We ran rev-vdW-DF2 on IrCp(CO) adsorbed on Al/Ir-terminated IrAl(110) and found that its shortest adsorbate-to-substrate Ir–Al bond distance is 2.49 angstrom, its shortest adsorbate-surface Ir-Ir bond length is 2.81 angstrom, its shortest adsorbate-to-substrate C–Ir bond distance is 1.99 angstrom, its length of the longest Ir-C bond within the adsorbed species is 2.30 angstrom, its longest intra-adsorbate C-C bond length is 1.45 angstrom and its adsorbate C–O bond length is 1.19 angstrom.